DFT results

optB88-vdW//rev-vdW-DF2 predicts that MoI₄ on Zn-precovered Mo(110) (14.3 Zn/nm²) (supercell area of 1.12 nm²) (remark: the same calculation in rev-vdW-DF2 missed its lab check on clean surfaces) has an adsorption energy E_ads (negative = bound) of -2.94 eV.
r²SCAN-D4//ωB97X-D3(BJ) gives the reactant complex of the gas-phase oxidative addition MoHCp(CO)2 + CH3OH → MoH2(CH3O)Cp(CO)2 (multiplicity = 1) (remark: not checked against measurements) a 298 K enthalpy referenced to the isolated reactants of -97.8 kJ mol⁻¹.
r2SCAN predicts that C on Si's site next to S on C's site in 4H-SiC (P63mc) (4H polytype, charge 0, on the C site with 4 Si at 1.88 to 1.90 Å and the Si site with 4 C at 1.88 to 1.89 Å) (remark: such values missed their lab check; the frozen core may make Si's shifts 10 to 20% too large) has an average change in silicon 2p binding energy from its perfect-crystal value for 3 atoms 2.9 Å from the defect center (initial-state approximation) of 0.46 eV and an average change in silicon 2p binding energy from its perfect-crystal value for 3 atoms 3.4 Å from the defect center (initial-state approximation) of -0.29 eV.
HSE06 ΔSCF on r²SCAN geometries predicts that a Zn atom (neighbours O at 1.85, 1.93 and 2.02 Å; H at 1.86 Å; nearest metal Zn at 2.84 Å; 1.86 Å from the defect) at an O vacancy holding one H (charge +1; as H on metal; the missing O was bonded to 1 In and 3 Zn; nearest metals In at 1.8 Å, Zn at 2.1 Å, Zn at 2.3 Å, Zn at 3.1 Å and Zn at 3.3 Å) in amorphous In-Zn oxide (In:Zn = 1:1) (remark: not checked against measurements; a learned potential made the glass; includes a lasting rearrangement of the glass; without the cell's charged background, about 0.2 eV higher per unit of positive charge) has a ΔBE(Zn 2p) relative to the Zn mean in the defect-free film of 0.19 eV.
r2SCAN gives polar orthorhombic (Pca21) Hf0.5Zr0.5O2 with Ga on 3.12% of the cation sites and P on 3.12% of the cation sites (stress-free, one quasi-random Hf15Zr15GaPO64 cell, single domain, axis 1 the long one and 3 along the polarization as counted from fluorite) (remark: not checked against measurements) a second-order elastic constant C11 of 296 GPa, a second-order elastic constant C22 of 360 GPa, a second-order elastic constant C33 of 366 GPa, a second-order elastic constant C23 of 128 GPa, a second-order elastic constant C13 of 94 GPa and a second-order elastic constant C12 of 113 GPa.
HSE06 on r²SCAN+rVV10 geometries gives monoclinic (P21/c) Hf0.5Zr0.5O2 with Al on 6.25% of the cation sites and H on 3.12% of the anion sites (stress-free, one quasi-random Hf15Zr15Al2O62H2 cell) (remark: not checked against measurements) a calculated E_gap (counting any defect levels) of 5.10 eV.
optB88-vdW//rev-vdW-DF2 predicts that the reaction Ti(N(CH3)2)2Cl2(g) + 2 Si3H8(g) → TiSi2(s) + 2 CH3NCH2(g) + 2 SiH3Cl(g) + 2 H2(g) + 2 SiH4(g) (remark: this method missed its lab check, putting depositions too far uphill) has a ZPE-uncorrected reaction energy (electronic energies only) of 2.70 eV, a ΔG_rxn (200 °C, each gas at 1 bar) of -0.43 eV, a ΔG_rxn (300 °C, each gas at 1 bar) of -0.98 eV and a ΔG_rxn (400 °C, each gas at 1 bar) of -1.53 eV.
B2GP-PLYP-D3(BJ)//ωB97X-D3(BJ) predicts that the gas-phase dissociative electron attachment e⁻ + MnCp(C2Me2)(CO) → MnCp(C2Me2)⁻ + CO (C2Me2: 2-butyne) (remark: not checked against measurements; a ground state's spin is unsure; spin-contaminated; an electronic state is unsure) has a thermochemical threshold E_th(0 K) of 0.85 eV.
PBEsol predicts that the band of the O-H stretch of OH bonded to Si (one mode per cell) at the reacting site after the step O-H* + HfCl4 → O-HfCl3* + HCl on β-Si₃N₄(0001) with 6.0 OH/nm² and 6.0 NH/nm² (1.5 nm² surface cell) (remark: not checked against measurements; the product may have lower forms; rough, from few k-points) has an integrated IR absorption intensity per cell, summed over both in-plane polarisations of 1.4 km/mol.
ωB97X-D3(BJ) predicts that the gas-phase protolysis RuF5 + HCOOH → Ru(HCOO)F4 + HF has a Ru–O internuclear separation for the new bond in the first-listed product of 2.05 angstrom, a Mayer bond order between the newly bonded Ru and O atoms in the first product of 1.21, a partial atomic charge (Hirshfeld) on Ru in product 1 of 0.95 e, a length of the new hydrogen–fluorine bond in the second reaction product of 0.93 angstrom and a Mayer bond index for the H-F bond formed in the second product of 0.97.
RPBE//rev-vdW-DF2 gives the reaction Hf(CH3)2Cp2* → Hf(CH2)(CH3)Cp2* + H* on Hf/N-terminated HfN(100) (remark: the barrier may be too low, as DFT didn't follow the whole path) an energy of the activated complex relative to the reactant in the gas phase of 1.56 eV.
r²SCAN+rVV10 on rescaled r²SCAN geometries gives F trapped at a vacancy of Ta in TaB2 (P6/mmm) (F next to 1 B, host B displaced off the lattice sites, including the vacancy's formation, F taken from F2 gas, removed Ta referred to the pure element) (remark: not checked against measurements; the real crystal is probably full of vacancies, unlike this ideal one) a heat of solution without zero-point correction of -0.30 eV and a solution energy E_sol with r²SCAN ZPE of -0.24 eV.